Simulation summary

Compound, Symmetry, Functional, Remark, "E_mix (ref. Ge2ZnO2Cl2 and Ge2ZnO2Br2, both C2/m) [meV atom⁻¹]"
Ge2ZnO2BrCl, P-1, LDA, doubtful: it includes the strain energy of another functional's geometry, 1.936